Relaxed structures from a DFT study of these cases:
- rutile TiO2 with 2 Mg for Ti and 4 Sb for Ti in 12 formula units; lowest arrangement found, stress-free
- anatase TiO2 with 2 Mg for Ti and 4 Sb for Ti in 12 formula units; lowest arrangement found, stress-free
- α-PbO2-type TiO2 with 2 Mg for Ti and 4 Sb for Ti in 12 formula units; lowest arrangement found, stress-free

They can include metastable forms, forms that only their symmetry keeps from distorting, and reference structures, such as a clean host or a free molecule. Many lattices were held, and may come from another functional. Learned potentials proposed many of the starting structures, and made any amorphous part.

A crystal, started in the rutile structure (MgTi3Sb2O12), loosely relaxed in PBEsol with the lattice free:
{"group": "Pmm2", "cell": {"a": 6.525, "b": 6.592, "c": 9.153}, "sites": [["Mg", "1a", 0, 0, 0.4947], ["Mg", "1d", 0.5, 0.5, 0.1675], ["O", "2e", 0.1958, 0, 0.6704], ["O", "2e", 0.1967, 0, 0.0003], ["O", "2e", 0.2017, 0, 0.3205], ["O", "2f", 0.298, 0.5, 0.3406], ["O", "2f", 0.3022, 0.5, 0.9893], ["O", "2f", 0.3049, 0.5, 0.6681], ["O", "2g", 0, 0.3054, 0.1669], ["O", "2g", 0, 0.3062, 0.8306], ["O", "2g", 0, 0.3128, 0.5009], ["O", "2h", 0.5, 0.1876, 0.1616], ["O", "2h", 0.5, 0.1909, 0.4995], ["O", "2h", 0.5, 0.197, 0.8349], ["Sb", "1a", 0, 0, 0.8366], ["Sb", "1b", 0, 0.5, 0.0012], ["Sb", "1c", 0.5, 0, 0.6702], ["Sb", "1d", 0.5, 0.5, 0.4993], ["Ti", "1a", 0, 0, 0.183], ["Ti", "1b", 0, 0.5, 0.3426], ["Ti", "1b", 0, 0.5, 0.648], ["Ti", "1c", 0.5, 0, 0.0085], ["Ti", "1c", 0.5, 0, 0.3121], ["Ti", "1d", 0.5, 0.5, 0.843]]}

A crystal, started in the rutile structure (MgTi3Sb2O12), loosely relaxed in PBEsol with the lattice free:
{"group": "Pmmn", "origin": 2, "cell": {"a": 6.517, "b": 6.592, "c": 9.162}, "sites": [["Mg", "2b", 0.25, 0.75, 0.1625], ["O", "4e", 0.25, 0.0558, 0.8343], ["O", "4e", 0.25, 0.0563, 0.4986], ["O", "4e", 0.25, 0.0624, 0.1672], ["O", "4f", 0.0485, 0.75, 0.9882], ["O", "4f", 0.0532, 0.75, 0.6686], ["O", "4f", 0.0544, 0.75, 0.3382], ["Sb", "2a", 0.25, 0.25, 0.6686], ["Sb", "2b", 0.25, 0.75, 0.5046], ["Ti", "2a", 0.25, 0.25, 0.0102], ["Ti", "2a", 0.25, 0.25, 0.3143], ["Ti", "2b", 0.25, 0.75, 0.8506]]}

A crystal, started in the rutile structure (MgTi3Sb2O12), loosely relaxed in PBEsol with the lattice free:
{"group": "Pmm2", "cell": {"a": 6.512, "b": 6.59, "c": 9.164}, "sites": [["Mg", "1b", 0, 0.5, 0.1675], ["Mg", "1c", 0.5, 0, 0.1695], ["O", "2e", 0.297, 0, 0.3438], ["O", "2e", 0.3029, 0, 0.9905], ["O", "2e", 0.3036, 0, 0.6691], ["O", "2f", 0.1916, 0.5, 0.6657], ["O", "2f", 0.2034, 0.5, 0.3461], ["O", "2f", 0.2042, 0.5, 0.993], ["O", "2g", 0, 0.1903, 0.1684], ["O", "2g", 0, 0.1933, 0.8292], ["O", "2g", 0, 0.195, 0.5028], ["O", "2h", 0.5, 0.302, 0.833], ["O", "2h", 0.5, 0.3069, 0.5033], ["O", "2h", 0.5, 0.3134, 0.1674], ["Sb", "1a", 0, 0, 0.0005], ["Sb", "1b", 0, 0.5, 0.8367], ["Sb", "1c", 0.5, 0, 0.5018], ["Sb", "1d", 0.5, 0.5, 0.6708], ["Ti", "1a", 0, 0, 0.3275], ["Ti", "1a", 0, 0, 0.6464], ["Ti", "1b", 0, 0.5, 0.4794], ["Ti", "1c", 0.5, 0, 0.8434], ["Ti", "1d", 0.5, 0.5, 0.0108], ["Ti", "1d", 0.5, 0.5, 0.3171]]}

A crystal, started in the rutile structure (MgTi3Sb2O12), loosely relaxed in PBEsol with the lattice free:
{"group": "Pm", "cell": {"a": 6.578, "b": 6.559, "c": 9.083, "beta": 90.01}, "sites": [["Mg", "1b", 0.0013, 0.5, 0.665], ["Mg", "1b", 0.4998, 0.5, 0.1651], ["O", "1a", 0.1922, 0, 0.6647], ["O", "1a", 0.1954, 0, 0.0001], ["O", "1a", 0.1968, 0, 0.3305], ["O", "1a", 0.8064, 0, 0.0035], ["O", "1a", 0.8074, 0, 0.3263], ["O", "1a", 0.8075, 0, 0.6658], ["O", "1b", 0.3031, 0.5, 0.9947], ["O", "1b", 0.3033, 0.5, 0.3356], ["O", "1b", 0.3069, 0.5, 0.665], ["O", "1b", 0.6959, 0.5, 0.6654], ["O", "1b", 0.6981, 0.5, 0.9957], ["O", "1b", 0.6981, 0.5, 0.3344], ["O", "2c", 0.0005, 0.2944, 0.4937], ["O", "2c", 0.001, 0.2942, 0.8365], ["O", "2c", 0.0015, 0.307, 0.165], ["O", "2c", 0.4976, 0.1865, 0.1651], ["O", "2c", 0.5019, 0.1923, 0.8307], ["O", "2c", 0.503, 0.1924, 0.4998], ["Sb", "1b", 0.0005, 0.5, 0.9904], ["Sb", "1b", 0.0006, 0.5, 0.3397], ["Sb", "1b", 0.5012, 0.5, 0.8321], ["Sb", "1b", 0.5016, 0.5, 0.4982], ["Ti", "1a", 0.0164, 0, 0.8293], ["Ti", "1a", 0.0199, 0, 0.4959], ["Ti", "1a", 0.4871, 0, 0.0089], ["Ti", "1a", 0.4924, 0, 0.3202], ["Ti", "1a", 0.5283, 0, 0.6648], ["Ti", "1a", 0.9752, 0, 0.1631]]}

A crystal, started in the rutile structure (MgTi3Sb2O12), loosely relaxed in PBEsol with the lattice free:
{"group": "Pm", "cell": {"a": 6.571, "b": 6.552, "c": 9.093, "beta": 90.05}, "sites": [["Mg", "1b", 0.4946, 0.5, 0.4978], ["Mg", "1b", 0.995, 0.5, 0.995], ["O", "1a", 0.2982, 0, 0.837], ["O", "1a", 0.2992, 0, 0.498], ["O", "1a", 0.3011, 0, 0.164], ["O", "1a", 0.6888, 0, 0.1614], ["O", "1a", 0.6901, 0, 0.498], ["O", "1a", 0.6923, 0, 0.8367], ["O", "1b", 0.1885, 0.5, 0.4994], ["O", "1b", 0.1907, 0.5, 0.1689], ["O", "1b", 0.1976, 0.5, 0.8257], ["O", "1b", 0.7919, 0.5, 0.8256], ["O", "1b", 0.7986, 0.5, 0.1682], ["O", "1b", 0.8008, 0.5, 0.4996], ["O", "2c", 0.4936, 0.3041, 0.9982], ["O", "2c", 0.4945, 0.2994, 0.6736], ["O", "2c", 0.496, 0.2936, 0.3253], ["O", "2c", 0.9942, 0.191, 0.3334], ["O", "2c", 0.995, 0.1896, 0.6642], ["O", "2c", 0.995, 0.1859, 0.9992], ["Sb", "1a", 0.495, 0, 0.6679], ["Sb", "1b", 0.4946, 0.5, 0.1674], ["Sb", "1b", 0.9943, 0.5, 0.3322], ["Sb", "1b", 0.9948, 0.5, 0.6693], ["Ti", "1a", 0.0029, 0, 0.4979], ["Ti", "1a", 0.4853, 0, 0.0075], ["Ti", "1a", 0.5078, 0, 0.3261], ["Ti", "1a", 0.9889, 0, 0.841], ["Ti", "1a", 0.9958, 0, 0.1523], ["Ti", "1b", 0.4948, 0.5, 0.8209]]}

A crystal, started in the rutile structure (MgTi3Sb2O12), loosely relaxed in PBEsol with the lattice free:
{"group": "Pm", "cell": {"a": 6.552, "b": 6.563, "c": 9.106, "beta": 90.07}, "sites": [["Mg", "1a", 0.4993, 0, 0.9961], ["Mg", "1b", 0.5015, 0.5, 0.5053], ["O", "1a", 0.1854, 0, 0.0004], ["O", "1a", 0.1894, 0, 0.665], ["O", "1a", 0.1908, 0, 0.3344], ["O", "1a", 0.8083, 0, 0.3351], ["O", "1a", 0.8105, 0, 0.6652], ["O", "1a", 0.8137, 0, 0.9988], ["O", "1b", 0.2953, 0.5, 0.6779], ["O", "1b", 0.3009, 0.5, 0.0013], ["O", "1b", 0.3022, 0.5, 0.3307], ["O", "1b", 0.6963, 0.5, 0.9989], ["O", "1b", 0.6983, 0.5, 0.3308], ["O", "1b", 0.7082, 0.5, 0.6774], ["O", "2c", 0.0012, 0.3048, 0.5006], ["O", "2c", 0.0016, 0.3056, 0.8365], ["O", "2c", 0.4989, 0.2028, 0.8269], ["O", "2c", 0.4996, 0.1938, 0.5016], ["O", "2c", 0.5003, 0.1964, 0.1702], ["O", "2c", 0.9987, 0.3029, 0.1635], ["Sb", "1a", 0.4994, 0, 0.3344], ["Sb", "1a", 0.5, 0, 0.6711], ["Sb", "1b", 0.0001, 0.5, 0.3313], ["Sb", "1b", 0.5004, 0.5, 0.1648], ["Ti", "1a", 0.0003, 0, 0.8451], ["Ti", "1a", 0.9989, 0, 0.1562], ["Ti", "1a", 0.9997, 0, 0.5018], ["Ti", "1b", 0.007, 0.5, 0.9906], ["Ti", "1b", 0.0138, 0.5, 0.673], ["Ti", "1b", 0.5148, 0.5, 0.8164]]}

A crystal, started in the rutile structure (MgTi3Sb2O12), loosely relaxed in PBEsol with the lattice free:
{"group": "Pmm2", "cell": {"a": 6.542, "b": 6.566, "c": 9.117}, "sites": [["Mg", "1a", 0, 0, 0.6658], ["Mg", "1b", 0, 0.5, 0.1709], ["O", "2e", 0.1915, 0, 0.1672], ["O", "2e", 0.2066, 0, 0.8384], ["O", "2e", 0.2068, 0, 0.491], ["O", "2f", 0.3089, 0.5, 0.8306], ["O", "2f", 0.3104, 0.5, 0.5026], ["O", "2f", 0.314, 0.5, 0.1663], ["O", "2g", 0, 0.2973, 0.3406], ["O", "2g", 0, 0.3036, 0.9963], ["O", "2g", 0, 0.3057, 0.6657], ["O", "2h", 0.5, 0.1927, 0.6659], ["O", "2h", 0.5, 0.1977, 0.3316], ["O", "2h", 0.5, 0.198, 0.9999], ["Sb", "1a", 0, 0, 0.9948], ["Sb", "1b", 0, 0.5, 0.4963], ["Sb", "1b", 0, 0.5, 0.8325], ["Sb", "1c", 0.5, 0, 0.1658], ["Ti", "1a", 0, 0, 0.3557], ["Ti", "1c", 0.5, 0, 0.5067], ["Ti", "1c", 0.5, 0, 0.8246], ["Ti", "1d", 0.5, 0.5, 0.0109], ["Ti", "1d", 0.5, 0.5, 0.3214], ["Ti", "1d", 0.5, 0.5, 0.6651]]}

A crystal, started in the rutile structure (MgTi3Sb2O12), relaxed in PBEsol with the lattice free:
{"group": "Pmmn", "origin": 2, "cell": {"a": 6.531, "b": 6.594, "c": 9.142}, "sites": [["Mg", "2b", 0.25, 0.75, 0.1645], ["O", "4e", 0.25, 0.0528, 0.4969], ["O", "4e", 0.25, 0.0587, 0.833], ["O", "4e", 0.25, 0.0629, 0.1717], ["O", "4f", 0.0476, 0.75, 0.9915], ["O", "4f", 0.052, 0.75, 0.3428], ["O", "4f", 0.0553, 0.75, 0.6636], ["Sb", "2a", 0.25, 0.25, 0.6621], ["Sb", "2b", 0.25, 0.75, 0.8329], ["Ti", "2a", 0.25, 0.25, 0.0199], ["Ti", "2a", 0.25, 0.25, 0.3248], ["Ti", "2b", 0.25, 0.75, 0.4891]]}

A crystal, started in the rutile structure (MgTi3Sb2O12), relaxed in r2SCAN+rVV10 with the lattice free:
{"group": "Pmmn", "origin": 2, "cell": {"a": 6.51, "b": 6.567, "c": 9.129}, "sites": [["Mg", "2b", 0.25, 0.75, 0.1645], ["O", "4e", 0.25, 0.0528, 0.4979], ["O", "4e", 0.25, 0.0577, 0.832], ["O", "4e", 0.25, 0.0619, 0.1712], ["O", "4f", 0.0483, 0.75, 0.9916], ["O", "4f", 0.0513, 0.75, 0.3417], ["O", "4f", 0.0555, 0.75, 0.6645], ["Sb", "2a", 0.25, 0.25, 0.6625], ["Sb", "2b", 0.25, 0.75, 0.8332], ["Ti", "2a", 0.25, 0.25, 0.0188], ["Ti", "2a", 0.25, 0.25, 0.3244], ["Ti", "2b", 0.25, 0.75, 0.4889]]}

A crystal, started in the rutile structure (MgTi3Sb2O12), relaxed in LDA with the lattice free:
{"group": "Pmmn", "origin": 2, "cell": {"a": 6.476, "b": 6.53, "c": 9.07}, "sites": [["Mg", "2b", 0.25, 0.75, 0.1649], ["O", "4e", 0.25, 0.0524, 0.4969], ["O", "4e", 0.25, 0.0584, 0.8334], ["O", "4e", 0.25, 0.062, 0.1715], ["O", "4f", 0.0474, 0.75, 0.9925], ["O", "4f", 0.0519, 0.75, 0.3422], ["O", "4f", 0.0552, 0.75, 0.6636], ["Sb", "2a", 0.25, 0.25, 0.6623], ["Sb", "2b", 0.25, 0.75, 0.8335], ["Ti", "2a", 0.25, 0.25, 0.0191], ["Ti", "2a", 0.25, 0.25, 0.3247], ["Ti", "2b", 0.25, 0.75, 0.4892]]}

A crystal, started in the columbite structure (2 Mg, 24 O, 4 Sb and 6 Ti atoms), loosely relaxed in PBEsol with the lattice free:
36
Lattice="4.6263 0.0036 -5.021 4.6 5.5908 -0.0284 4.5737 -5.5945 4.9765" pbc="T T T"
Ti 4.525 0.951 -3.759
Sb 6.909 3.599 -3.838
O 5.648 -0.666 -2.95
O 5.842 2.127 -2.927
O 7.986 -2.108 -2.199
O 3.62 0.533 -2.219
O 8.133 0.65 -2.21
O 7.94 3.403 -2.143
Mg 11.493 1.799 -1.374
Ti 4.549 -0.958 -1.342
Ti 9.215 -0.969 -1.297
Ti 6.879 1.666 -1.327
O 10.376 -2.172 -0.488
O 5.781 -2.105 -0.505
O 5.614 0.632 -0.462
O 10.119 0.56 -0.473
O 5.806 3.386 -0.522
O 0.949 0.542 -0.344
O 8.08 -0.658 0.274
O 12.655 -0.652 0.287
O 3.51 -0.645 0.306
O 7.892 2.147 0.261
O 7.955 -3.446 0.394
O 3.358 2.113 0.408
Ti 9.204 0.956 1.074
Sb 2.27 -1.904 1.201
Sb 6.846 -1.934 1.155
Ti 4.592 0.937 1.193
O 5.763 -3.44 1.93
O 5.79 2.137 1.918
O 5.622 -0.639 2.049
O 10.286 -0.649 1.975
O 8.183 0.569 2.69
O 7.941 -2.199 2.824
Sb 9.147 -0.866 3.631
Mg 6.836 -3.85 3.663

A crystal, started in the columbite structure (2 Mg, 24 O, 4 Sb and 6 Ti atoms), loosely relaxed in PBEsol with the lattice free:
36
Lattice="4.6135 0.0022 -5.0142 4.5931 5.604 -0.0213 4.5743 -5.6074 4.9803" pbc="T T T"
Ti 6.869 3.726 -3.802
Ti 4.582 1.021 -3.718
O 5.656 -0.701 -2.889
O 5.844 2.116 -2.86
O 3.572 0.573 -2.154
O 7.94 -2.143 -2.135
O 8.127 0.657 -2.103
O 7.918 3.394 -2.077
Mg 11.449 1.814 -1.303
Sb 4.541 -0.881 -1.231
Sb 9.158 -0.904 -1.236
Ti 6.867 1.903 -1.249
O 5.769 -2.177 -0.392
O 10.368 -2.178 -0.357
O 5.606 0.659 -0.378
O 5.814 3.402 -0.41
O 0.957 0.569 -0.264
O 10.118 0.577 -0.326
O 3.478 -0.677 0.439
O 12.657 -0.693 0.388
O 8.031 -0.646 0.411
O 7.88 2.139 0.384
O 7.928 -3.447 0.464
O 3.322 2.174 0.534
Ti 9.128 1.029 1.242
Sb 6.843 -1.971 1.276
Ti 2.263 -1.88 1.32
Ti 4.556 1.102 1.264
O 5.792 2.185 1.995
O 5.755 -3.437 2.071
O 10.258 -0.707 2.081
O 5.649 -0.616 2.124
O 8.165 0.571 2.81
O 7.934 -2.206 2.924
Sb 9.161 -0.886 3.74
Mg 6.84 -3.796 3.807

A crystal, started in the columbite structure (2 Mg, 24 O, 4 Sb and 6 Ti atoms), loosely relaxed in PBEsol with the lattice free:
36
Lattice="4.614 0.016 -5.0231 4.6039 5.6054 -0.0272 4.5644 -5.597 4.9952" pbc="T T T"
Ti 4.585 1.038 -3.778
Sb 6.93 3.646 -3.823
O 5.68 -0.659 -2.926
O 5.868 2.173 -2.909
O 7.966 -2.034 -2.177
O 3.605 0.592 -2.2
O 8.134 0.738 -2.111
O 7.982 3.419 -2.122
Sb 4.588 -0.842 -1.261
Mg 11.504 1.831 -1.348
Ti 9.2 -0.914 -1.232
Ti 6.9 1.839 -1.175
O 5.86 3.424 -0.473
O 5.796 -2.154 -0.445
O 10.373 -2.134 -0.443
O 10.135 0.581 -0.403
O 5.643 0.664 -0.39
O 0.974 0.579 -0.303
O 8.08 -0.642 0.343
O 12.682 -0.611 0.342
O 7.925 2.172 0.347
O 7.949 -3.412 0.441
O 3.514 -0.658 0.396
O 3.385 2.143 0.439
Ti 9.209 1 1.14
Sb 6.85 -1.901 1.237
Ti 2.333 -1.847 1.335
Ti 4.601 1.035 1.368
O 5.774 -3.408 1.998
O 10.309 -0.62 2.035
O 5.828 2.186 1.957
O 5.624 -0.602 2.11
O 8.226 0.583 2.767
O 7.952 -2.176 2.883
Mg 6.839 -3.795 3.723
Sb 9.193 -0.874 3.701

A crystal, started in the columbite structure (2 Mg, 24 O, 4 Sb and 6 Ti atoms), loosely relaxed in PBEsol with the lattice free:
36
Lattice="4.5784 -0.0096 -4.9734 4.5969 5.5936 0.0278 4.6289 -5.5951 5.0092" pbc="T T T"
Sb 4.591 0.846 -3.733
Ti 6.895 3.785 -3.733
O 5.678 -0.623 -2.913
O 5.775 2.174 -2.858
O 7.964 -2.16 -2.093
O 3.507 0.682 -2.073
O 7.856 3.385 -2.141
O 8.159 0.625 -2.041
Ti 9.245 -1.018 -1.253
Mg 4.591 -0.962 -1.18
Sb 6.909 1.894 -1.2
Sb 11.475 1.943 -1.211
O 10.433 -2.119 -0.353
O 10.277 0.596 -0.38
O 1.09 0.716 -0.407
O 5.931 -2.211 -0.292
O 5.669 0.66 -0.315
O 5.949 3.405 -0.288
O 7.992 -3.434 0.431
O 8.162 -0.632 0.423
O 3.356 2.158 0.389
O 3.561 -0.586 0.549
O 12.727 -0.648 0.517
O 8.038 2.185 0.452
Ti 2.319 -1.709 1.215
Ti 4.554 0.996 1.213
Sb 9.224 0.857 1.317
Ti 6.888 -1.818 1.359
O 5.83 -3.434 2.13
O 10.29 -0.642 2.075
O 5.83 2.148 2.117
O 5.655 -0.645 2.168
O 7.858 -2.218 2.865
O 8.108 0.622 2.947
Ti 6.964 -3.731 3.747
Mg 9.227 -1.012 3.782

A crystal, started in the columbite structure (2 Mg, 24 O, 4 Sb and 6 Ti atoms), loosely relaxed in PBEsol with the lattice free:
36
Lattice="4.5754 0.0212 -4.9737 4.621 5.6128 0.0184 4.606 -5.584 5.0256" pbc="T T T"
Sb 4.571 0.899 -3.719
Ti 6.952 3.855 -3.687
O 5.654 -0.582 -2.905
O 5.794 2.199 -2.851
O 7.936 -2.104 -2.064
O 3.496 0.625 -2.055
O 7.893 3.404 -2.135
O 8.161 0.652 -2.022
Ti 9.182 -0.959 -1.336
Mg 4.591 -0.956 -1.161
Sb 6.907 1.937 -1.187
Ti 11.438 1.911 -1.231
O 1.084 0.655 -0.409
O 10.268 0.678 -0.387
O 5.94 -2.214 -0.317
O 10.429 -2.089 -0.324
O 5.687 0.672 -0.306
O 5.961 3.431 -0.281
O 7.958 -3.419 0.429
O 8.154 -0.614 0.401
O 3.382 2.175 0.425
O 12.736 -0.587 0.53
O 8.042 2.221 0.453
O 3.543 -0.58 0.56
Ti 6.909 -1.832 1.191
Ti 2.334 -1.704 1.265
Sb 9.211 0.873 1.299
Ti 4.651 0.981 1.253
O 5.794 -3.407 2.119
O 5.653 -0.653 2.126
O 10.291 -0.603 2.08
O 5.839 2.118 2.163
O 7.88 -2.189 2.849
O 8.121 0.717 2.927
Sb 6.91 -3.626 3.787
Mg 9.212 -0.966 3.781

A crystal, started in the columbite structure (2 Mg, 24 O, 4 Sb and 6 Ti atoms), loosely relaxed in PBEsol with the lattice free:
36
Lattice="4.5674 0.0111 -4.9799 4.6084 5.5941 0.0255 4.6177 -5.5789 5.0387" pbc="T T T"
Sb 4.595 0.878 -3.71
Ti 6.939 3.825 -3.6
O 5.674 -0.619 -2.925
O 5.82 2.167 -2.85
O 3.501 0.624 -2.053
O 7.86 3.404 -2.114
O 7.941 -2.109 -2.041
O 8.163 0.679 -1.992
Ti 9.159 -1.031 -1.259
Mg 4.608 -0.988 -1.197
Ti 6.865 1.948 -1.188
Ti 11.462 1.881 -1.177
O 1.086 0.662 -0.419
O 10.275 0.673 -0.378
O 5.948 -2.213 -0.298
O 10.436 -2.107 -0.335
O 5.703 0.709 -0.343
O 5.96 3.41 -0.301
O 7.976 -3.424 0.437
O 8.156 -0.628 0.395
O 3.394 2.224 0.42
O 8.007 2.192 0.432
O 3.531 -0.599 0.515
O 12.725 -0.591 0.556
Ti 6.925 -1.864 1.2
Ti 2.277 -1.811 1.213
Sb 4.619 0.895 1.294
Sb 9.191 0.892 1.292
O 5.806 -3.392 2.122
O 5.677 -0.647 2.144
O 10.261 -0.591 2.093
O 5.853 2.19 2.177
O 7.896 -2.192 2.856
O 8.108 0.72 2.93
Sb 6.923 -3.626 3.791
Mg 9.199 -0.96 3.807

A crystal, started in the columbite structure (2 Mg, 24 O, 4 Sb and 6 Ti atoms), relaxed in PBEsol with the lattice free:
36
Lattice="4.5748 0.0019 -4.9771 4.5961 5.5964 0.0175 4.617 -5.5981 5.0182" pbc="T T T"
Sb 4.584 0.842 -3.721
Ti 6.875 3.862 -3.679
O 5.669 -0.628 -2.915
O 5.784 2.163 -2.861
O 7.942 -2.141 -2.067
O 3.492 0.608 -2.067
O 7.864 3.382 -2.14
O 8.14 0.619 -2.046
Mg 4.591 -0.979 -1.181
Ti 9.18 -0.9 -1.22
Sb 6.909 1.91 -1.184
Sb 11.477 1.899 -1.217
O 1.087 0.641 -0.415
O 10.243 0.601 -0.378
O 5.928 -2.224 -0.292
O 10.43 -2.137 -0.345
O 5.679 0.64 -0.318
O 5.929 3.406 -0.295
O 7.988 -3.446 0.435
O 8.154 -0.651 0.4
O 3.373 2.145 0.399
O 3.557 -0.609 0.547
O 12.722 -0.634 0.496
O 8.027 2.129 0.458
Ti 2.328 -1.739 1.227
Ti 4.594 0.951 1.211
Ti 6.892 -1.737 1.266
Ti 9.206 0.913 1.33
O 10.256 -0.624 2.019
O 5.807 -3.469 2.094
O 5.641 -0.654 2.145
O 5.816 2.127 2.118
O 7.892 -2.203 2.824
O 8.131 0.648 2.881
Mg 9.222 -0.974 3.741
Sb 6.905 -3.649 3.754

A crystal, started in the columbite structure (2 Mg, 24 O, 4 Sb and 6 Ti atoms), loosely relaxed in r2SCAN+rVV10 with the lattice free:
36
Lattice="4.5619 0.0008 -4.9696 4.5802 5.5832 0.016 4.5987 -5.5843 5.0046" pbc="T T T"
Sb 4.572 0.835 -3.718
Ti 6.856 3.852 -3.671
O 5.65 -0.626 -2.913
O 5.766 2.146 -2.86
O 7.918 -2.143 -2.062
O 3.484 0.616 -2.07
O 7.846 3.373 -2.132
O 8.106 0.622 -2.045
Mg 4.579 -0.97 -1.185
Ti 9.15 -0.903 -1.222
Sb 6.885 1.91 -1.19
Sb 11.436 1.898 -1.217
O 10.393 -2.14 -0.357
O 1.084 0.648 -0.412
O 10.215 0.604 -0.381
O 5.901 -2.22 -0.302
O 5.666 0.641 -0.329
O 5.898 3.395 -0.308
O 7.964 -3.448 0.427
O 8.124 -0.649 0.4
O 3.36 2.139 0.393
O 7.995 2.123 0.447
O 3.54 -0.61 0.529
O 12.679 -0.629 0.487
Ti 2.315 -1.738 1.216
Ti 4.581 0.946 1.204
Ti 6.868 -1.741 1.263
Ti 9.17 0.91 1.326
O 10.223 -0.624 2.024
O 5.788 -3.461 2.097
O 5.623 -0.649 2.134
O 5.797 2.124 2.116
O 7.868 -2.199 2.825
O 8.094 0.651 2.879
Sb 6.884 -3.643 3.744
Mg 9.183 -0.964 3.732

A crystal, started in the columbite structure (2 Mg, 24 O, 4 Sb and 6 Ti atoms), loosely relaxed in LDA with the lattice free:
36
Lattice="4.5383 0.0017 -4.9408 4.5571 5.5419 0.0155 4.5746 -5.5426 4.9764" pbc="T T T"
Sb 4.547 0.834 -3.696
Ti 6.824 3.818 -3.654
O 5.623 -0.623 -2.89
O 5.74 2.146 -2.845
O 7.878 -2.122 -2.056
O 3.466 0.597 -2.053
O 7.805 3.351 -2.123
O 8.073 0.613 -2.035
Mg 4.552 -0.966 -1.173
Ti 9.102 -0.895 -1.214
Sb 6.85 1.89 -1.178
Sb 11.378 1.88 -1.213
O 1.077 0.631 -0.415
O 10.154 0.595 -0.378
O 5.871 -2.199 -0.296
O 10.338 -2.118 -0.345
O 5.629 0.627 -0.323
O 5.869 3.373 -0.3
O 7.918 -3.405 0.43
O 8.082 -0.637 0.392
O 3.34 2.127 0.4
O 3.526 -0.603 0.537
O 12.612 -0.625 0.478
O 7.954 2.112 0.456
Ti 2.303 -1.731 1.216
Ti 4.553 0.934 1.201
Ti 6.83 -1.719 1.254
Ti 9.128 0.899 1.315
O 10.168 -0.615 2.002
O 5.76 -3.426 2.071
O 5.592 -0.639 2.128
O 5.769 2.11 2.093
O 7.83 -2.179 2.799
O 8.061 0.638 2.858
Sb 6.847 -3.615 3.721
Mg 9.141 -0.96 3.705
